Computed values

[PBE0-D3(BJ)] the gas-phase reaction LaCl3(AsH3) → LaCl3 + AsH3: interatomic distance from lanthanum to the arsenic atom of the leaving ligand in the reactant = 3.171 angstrom, total Wiberg-Mayer bond index to the leaving ligand = 0.43, relaxed force constant of the dissociating bond = 37 N/m, total Bader charge of the departing ligand in the reactant complex = 0.10 e, electronic dissociation energy with fragments kept at their geometries in the reactant = 68 kJ mol⁻¹